Computed values

a-InGaZnO4 cooled at a rate of 270 × 10¹² K/s, In atom (bonded to 5 O; 3.38 Å from the defect) at interstitial H (charge +1; as a hydroxyl; nearest metals Ga at 2.4 Å, Zn at 2.5 Å, Ga at 3.2 Å, Ga at 3.3 Å and In at 3.4 Å); LAK on r2SCAN geometries (remark: such values missed their lab check, which had only other elements; a learned potential made the glass); quadrupole coupling C_Q of ¹¹⁵In -96 MHz
amorphous InGaZnO_x (In/Ga/Zn molar ratio 10/1/1), In atom (bonded to 6 O; 3.50 Å from the defect) at interstitial H (charge -1; as a hydroxyl; nearest metals Ga at 2.7 Å, Zn at 2.7 Å, In at 2.8 Å, In at 3.0 Å and In at 3.2 Å); HSE06 on r2SCAN geometries (remark: such values missed their lab check, which had only other elements; a learned potential made the glass; it may ionize in a larger cell; metals trap two of the electrons, and in HSE06 such forms are almost never as stable as charge +1; includes a lasting rearrangement of the glass); quadrupole coupling C_Q of ¹¹⁵In -222 MHz
non-crystalline In2O3, In atom (bonded to 6 O; to 5 O without the defect; 3.42 Å from the defect) at an O vacancy holding two H (charge +2; as one H on metal and a hydroxyl; the missing O was bonded to 3 In; nearest metals In at 2.2 Å, In at 2.3 Å, In at 2.4 Å, In at 3.2 Å and In at 3.2 Å); LAK on r2SCAN geometries (remark: such values missed their lab check, which had only other elements; a learned potential made the glass); quadrupole coupling C_Q of ¹¹⁵In 284 MHz
amorphous In-Ga oxide (In:Ga = 2:1), In atom (neighbours O at 2.24, 2.24, 2.26, 2.28, 2.31 and 2.36 Å; H at 1.91 Å; nearest metal Ga at 3.33 Å; 1.91 Å from the defect) at an O vacancy holding one H (charge +1; as H on metal; the missing O was bonded to 4 In; nearest metals In at 2.0 Å, In at 2.3 Å, In at 2.4 Å, In at 2.5 Å and In at 3.3 Å); DFT (r2SCAN) (remark: such values missed their lab check, which had only other elements; a learned potential made the glass; includes a lasting rearrangement of the glass; the sign means little, as η is near 1); quadrupole coupling C_Q of ¹¹⁵In -123 MHz; field-gradient asymmetry η 0.91
amorphous InGaZnO_x (In/Ga/Zn molar ratio 1/4/1), In atom (bonded to 5 O; 3.62 Å from the defect) at an O vacancy holding one H (charge +1; as H on metal; the missing O was bonded to 1 In, 1 Ga and 1 Zn; nearest metals Ga at 1.9 Å, In at 2.1 Å, Zn at 2.2 Å, Ga at 3.5 Å and Zn at 3.6 Å); DFT (r2SCAN) (remark: such values missed their lab check, which had only other elements; a learned potential made the glass); quadrupole coupling C_Q of ¹¹⁵In 168 MHz; field-gradient asymmetry η 0.50
amorphous In-Ga-Zn oxide (In:Ga:Zn = 4:1:1), In atom (bonded to 5 O; 3.27 Å from the defect) at an O vacancy holding one H (charge +1; as H on metal; the missing O was bonded to 2 In and 1 Ga; nearest metals Ga at 1.7 Å, In at 2.4 Å, In at 2.6 Å, In at 3.3 Å and In at 3.6 Å); DFT (r2SCAN) (remark: such values missed their lab check, which had only other elements; a learned potential made the glass); quadrupole coupling C_Q of ¹¹⁵In -187 MHz; field-gradient asymmetry η 0.45
In-Zn-O in the amorphous phase (In:Zn at. ratio 5:1), In atom (bonded to 5 O; 2.77 Å from the defect) at two interstitial H from a split H2 (charge 0; as one H on metal and a hydroxyl; the metals nearest to either H are In at 1.8 Å, Zn at 2.3 Å, Zn at 2.4 Å, In at 2.8 Å and In at 2.8 Å); DFT (r2SCAN) (remark: such values missed their lab check, which had only other elements; a learned potential made the glass); quadrupole coupling C_Q of ¹¹⁵In 300 MHz; field-gradient asymmetry η 0.84
amorphous In-Ga-Zn oxide (In:Ga:Zn = 3:1:1), In atom (bonded to 5 O at 2.02 to 2.26 Å), defect-free, quenched sample 5; DFT (r2SCAN) (remark: such values missed their lab check, which had only other elements; a learned potential made the glass); quadrupole coupling C_Q of ¹¹⁵In -241 MHz; field-gradient asymmetry η 0.32
amorphous InGaZnO_x (In/Ga/Zn molar ratio 5/1/3), In atom (bonded to 5 O; 3.87 Å from the defect) at interstitial H (charge -1; as H on metal; nearest metals Zn at 1.7 Å, In at 1.9 Å, Zn at 2.5 Å, Ga at 2.9 Å and In at 3.2 Å); HSE06 on r2SCAN geometries (remark: such values missed their lab check, which had only other elements; a learned potential made the glass; usually not the lowest form at this charge); quadrupole coupling C_Q of ¹¹⁵In 262 MHz
In-Ga-O in the amorphous phase (In:Ga at. ratio 3:1), In atom (bonded to 6 O at 2.08 to 2.60 Å), defect-free, melt-quenched sample 5; HSE06 on r2SCAN geometries (remark: such values missed their lab check, which had only other elements; a learned potential made the glass); quadrupole coupling C_Q of ¹¹⁵In -229 MHz
In-Zn-O in the amorphous phase (In:Zn at. ratio 1:2), In atom (bonded to 6 O and 1 H; to 6 O without the defect; 1.91 Å from the defect) at interstitial H (charge -1; as H on metal; nearest metals Zn at 1.6 Å, In at 1.9 Å, Zn at 2.1 Å, Zn at 2.6 Å and Zn at 3.2 Å); LAK on r2SCAN geometries (remark: such values missed their lab check, which had only other elements; a learned potential made the glass; usually not the lowest form at this charge); quadrupole coupling C_Q of ¹¹⁵In -171 MHz
In-Ga-O in the amorphous phase (In:Ga at. ratio 1:5), In atom (with a share of the trapped electrons; neighbours O at 2.14, 2.17, 2.21 and 2.22 Å; nearest metal Ga at 2.75 Å; 3.59 Å from the defect) at an O vacancy holding one H (charge -1; as H on metal; the missing O was bonded to 1 In and 2 Ga; nearest metals In at 1.9 Å, Ga at 2.0 Å, Ga at 2.8 Å, Ga at 3.5 Å and Ga at 3.6 Å); LAK on r2SCAN geometries (remark: such values missed their lab check, which had only other elements; a learned potential made the glass; it may ionize in a larger cell; metals trap two of the electrons, and in HSE06 such forms are almost never as stable as charge +1); quadrupole coupling C_Q of ¹¹⁵In -311 MHz; field-gradient asymmetry η 0.79
amorphous InGaZnO_x (In/Ga/Zn molar ratio 2/3/1), In atom (bonded to 5 O; 2.75 Å from the defect) at interstitial H (charge -1; as a hydroxyl; nearest metals Ga at 2.3 Å, Ga at 2.4 Å, In at 2.7 Å, In at 2.8 Å and In at 3.0 Å); DFT (r2SCAN) (remark: such values missed their lab check, which had only other elements; a learned potential made the glass; metals trap two of the electrons, and in HSE06 such forms are almost never as stable as charge +1; includes a lasting rearrangement of the glass); quadrupole coupling C_Q of ¹¹⁵In -353 MHz; field-gradient asymmetry η 0.76
In-Ga-O in the amorphous phase (In:Ga at. ratio 1:1), In atom (bonded to 6 O; 3.31 Å from the defect) at an O vacancy holding one H (charge +1; as H on metal; the missing O was bonded to 2 In and 1 Ga; nearest metals Ga at 1.7 Å, In at 2.2 Å, In at 2.3 Å, In at 3.6 Å and In at 3.7 Å); HSE06 on r2SCAN geometries (remark: such values missed their lab check, which had only other elements; a learned potential made the glass); quadrupole coupling C_Q of ¹¹⁵In 211 MHz
In-Zn-O in the amorphous phase (In:Zn at. ratio 1:1), In atom (bonded to 6 O; 3.52 Å from the defect) at interstitial H (charge -1; as H on metal; nearest metals Zn at 1.7 Å, Zn at 1.7 Å, Zn at 2.1 Å, In at 3.4 Å and Zn at 3.5 Å); DFT (r2SCAN) (remark: such values missed their lab check, which had only other elements; a learned potential made the glass; usually not the lowest form at this charge; includes a lasting rearrangement of the glass); quadrupole coupling C_Q of ¹¹⁵In 243 MHz; field-gradient asymmetry η 0.71
In-Zn-O in the amorphous phase (In:Zn at. ratio 2:1), In atom (bonded to 6 O at 2.10 to 2.50 Å), defect-free, melt-quenched sample 5; DFT (r2SCAN) (remark: such values missed their lab check, which had only other elements; a learned potential made the glass); quadrupole coupling C_Q of ¹¹⁵In -225 MHz; field-gradient asymmetry η 0.65